Computed values

Q: What does PBE0@PBE give for a (100)-oriented o-hafnia surface (Pca2_1) (5.3 Å thick film)?
A: The electron affinity is 2.3 eV.
Experiment gives HfO2 (phase not stated) an electron affinity of 2.5 eV.

Q: What does HSE06 give for a (11-20)-oriented trigonal AsGaIn3N3 surface (P3m1) (5.4 Å thick film)?
A: The electron affinity is 4.4 eV.

Task: estimate the PBEsol result for the (100) surface of NaZnP (P4/nmm) (10.0 Å film).
Answer: electron affinity 3.2 eV

Q: What does HSE06@PBE give for the (11-20) surface of CdZnTe2 (R3m) (6.6 Å film)?
A: The electron affinity is 3.4 eV.

Task: estimate the revTPSS result for a (001)-oriented tetragonal germania surface (7.2 Å thick film).
Answer: electron affinity 6.1 eV

Task: estimate the LDA result for a (10-10)-oriented hexagonal AlAs3GaIn surface (P6_3mc) (10.6 Å thick film).
Answer: electron affinity 4.2 eV

Q: What does r²SCAN+rVV10 give for a (010)-oriented orthorhombic Ba2O3Pd surface (Immm) (4.1 Å thick film)?
A: The electron affinity is 2.1 eV.

Task: estimate the HSE06@PBE result for a (010)-oriented monoclinic AlGa3N4 surface (Cm) (8.0 Å thick film).
Answer: electron affinity 3.6 eV

Q: What does PBE give for a (110)-oriented cubic GePtZr surface (F-43m) (4.3 Å thick film)?
A: The electron affinity is 3.9 eV.

Q: What does PBE give for a (100)-oriented orthorhombic CN4Si2 surface (Aea2) (8.3 Å thick film)?
A: The electron affinity is 2.9 eV.

Q: What does PBE0@PBE give for a (100)-oriented monoclinic Ge4S3Se5 surface (C2) (10.2 Å thick film)?
A: The electron affinity is 3.8 eV.

Q: What does PBEsol give for a (0001)-oriented corundum-type lutetium(III) sulfide surface (6.0 Å thick film)?
A: The electron affinity is 3.1 eV.

Q: What does PBE0@PBE give for a (001)-oriented baddeleyite-type NOTa surface (10.3 Å thick film)?
A: The electron affinity is 4.3 eV.

Task: estimate the LDA result for a 2D sheet of rhombohedral PbSeTeZn (R3m) (4L) (remark: doubtful).
Answer: electron affinity 4.7 eV

Task: estimate the RPBE result for a (001)-oriented B1 yttrium mononitride surface (9.7 Å thick film).
Answer: electron affinity 2.7 eV

Task: estimate the LDA result for the (11-20) surface of GaAlNAs (P3m1) (3.6 Å film).
Answer: electron affinity 3.3 eV

Q: What does r2SCAN give for a (100)-oriented surface of cassiterite (stannic oxide) (4.8 Å thick film)?
A: The electron affinity is 6.2 eV.
In the lab, SnO2 (rutile, P42/mnm) shows an electron affinity of 4.5 eV (approximate, from conduction band minimum versus vacuum).

Q: What does HSE06@PBE give for the (110) surface of MgZnTe2 (Pmc21) (3.9 Å film)?
A: The electron affinity is 2.9 eV.

Task: estimate the HSE06@PBE result for a (110)-oriented thortveitite-type magnesium pyroarsenate surface (C2/m) (15.3 Å thick film).
Answer: electron affinity 3.6 eV

Task: estimate the PBEsol result for a (001)-oriented pseudobrookite-type magnesium dititanate surface (5.0 Å thick film).
Answer: electron affinity 3.2 eV

Task: estimate the PBEsol result for a (010)-oriented orthorhombic AlN2Sc surface (Pna2_1) (13.7 Å thick film).
Answer: electron affinity 2.0 eV

Task: estimate the PBEsol result for a (100)-oriented surface of monoclinic HfZrO4 (HZO) (P2_1) (15.1 Å thick film).
Answer: electron affinity 3.6 eV

Task: estimate the HSE06 result for a (001) slab of InN3Sc2 (thickness ≈ 10 Å, indexed as {110} in the underlying cubic cell, Al substituted for the outermost Sc).
Answer: electron affinity 4.5 eV

Q: What does HSE06 give for a (100)-oriented surface of orthorhombic Ga2S3 (gallium sesquisulfide) (Imm2) (12.6 Å thick film)?
A: The electron affinity is 3.6 eV.

Q: What does LAK give for a (001)-oriented rock-salt lead(II) sulfide surface (8.9 Å thick film)?
A: The electron affinity is 3.2 eV.
As measured, PbS (Fm-3m) has an electron affinity of 4.6 eV (300 K).

Task: estimate the optB88-vdW result for a (11-20)-oriented rhombohedral AlN4Sc3 surface (R-3m) (4.6 Å thick film).
Answer: electron affinity 3.6 eV

Task: estimate the PBE result for a (11-20)-oriented rhombohedral CNNaO surface (R3m) (8.6 Å thick film).
Answer: electron affinity 1.4 eV

Task: estimate the HSE06@PBE result for a 2D sheet of hexagonal In2SSe (P6_3mc) (layer count 1) (remark: doubtful).
Answer: electron affinity 4.1 eV

Q: What does LDA give for a (11-20)-oriented rhombohedral Al3In2Sb5 surface (R3m) (6.7 Å thick film)?
A: The electron affinity is 4.9 eV.

Task: estimate the r2SCAN result for a sheet of TiSeTe (remark: doubtful).
Answer: electron affinity 5.1 eV

Q: What does r²SCAN+D3(BJ) give for a 2D sheet of γ-gallium(II) selenide (R3m) (layer count 1)?
A: The electron affinity is 3.6 eV.
As measured, GaSe (phase not stated) has an electron affinity of 3.35 eV.

Q: What does PBEsol give for the (110) surface of Na3Cu2F5 (I4/mmm) (4.8 Å film)?
A: The electron affinity is 3.1 eV.